{"compound": "Nb5Pd2", "space_group": "I4/mmm, #139", "method": "DFT (r2SCAN)", "shear modulus [GPa]": 42.5, "Young's modulus [GPa]": 118, "Poisson ratio": 0.39, "density [g/cm³]": 9.37, "hydrostatic bulk modulus [GPa]": 186, "universal anisotropy index": 0.45}
{"compound": "TaNbVMo", "space_group": "F-43m, #216", "method": "DFT (r2SCAN)", "volume [Å³/atom]": 16.5}
{"compound": "Ce2Zn5Sn", "space_group": "Cmcm, #63", "method": "DFT (r2SCAN)", "resistivity times mean free path along worst axis [×10⁻¹⁶ Ω m²]": 60.8, "spin polarisation of current [%]": -27}
{"compound": "Ca2TaWN5", "space_group": "Cmc2_1, #36", "method": "DFT (r2SCAN)", "distance to the next valence band [eV]": 0.15}
{"compound": "K6ICl5", "space_group": "C2/m", "method": "r2SCAN+rVV10", "hole mass (at 14° from [101]) [m_e]": 5.4, "hole mass (at 14° from [10−1]) [m_e]": 16, "hole mass (along b) [m_e]": 20}
{"compound": "RhGa", "space_group": "P2_13, #198", "method": "DFT (r2SCAN)", "unscreened plasma energy of free electrons [eV]": 1.56, "lowest plasmon [eV]": 18.43, "plasmonic quality −ε1/ε2 at 633 nm": 0.16, "sunlight absorbed by an opaque piece [%]": 43, "daylight through a 10 nm film [%]": 26, "mean interband ε2 from 800 to 2500 nm": 35}
{"compound": "Li2BeH4", "space_group": "I-42m, #121", "method": "hybrid DFT (HSE06)", "calculated band gap [eV]": 5.24}
{"compound": "KCuP3O9", "space_group": "P1", "method": "DFT (r2SCAN)", "electron mass (at 5° from [1−10]) [m_e]": 6.7, "electron mass (at 5° from [110]) [m_e]": 12}